Calculated properties

We ran LAK on r²SCAN geometries on a Ga atom (bonded to 4 O; 3.05 Å from the defect) at an O vacancy holding one H (charge -1; as H on metal; the missing O was bonded to 3 In and 1 Ga; nearest metals Ga at 2.0 Å, Ga at 2.2 Å, In at 2.3 Å, In at 2.3 Å and In at 2.9 Å) in glassy InGaZnO₄ (remark: such values missed their lab check; a learned potential made the glass; metals trap two of the electrons, and in HSE06 such forms are almost never as stable as charge +1; includes a lasting rearrangement of the glass; the sign means little, as η is near 1) and found that its ⁷¹Ga QCC (C_Q) is -11.6 MHz.
We ran r2SCAN on a Ga atom (neighbours O at 1.82, 1.87 and 1.89 Å; H at 1.58 Å; nearest metal Zn at 3.20 Å; 1.58 Å from the defect) at an O vacancy holding one H (charge -1; as H on metal; the missing O was bonded to 1 In, 1 Ga and 2 Zn; nearest metals In at 1.4 Å, In at 2.1 Å, In at 2.1 Å, Zn at 3.0 Å and Ga at 3.4 Å) in amorphous In-Ga-Zn-O (In:Ga:Zn = 4:2:3) (remark: such values missed their lab check; a learned potential made the glass; metals trap two of the electrons, and in HSE06 such forms are almost never as stable as charge +1) and found that its ⁷¹Ga QCC (C_Q) is 17.4 MHz and its EFG asymmetry parameter η is 0.66.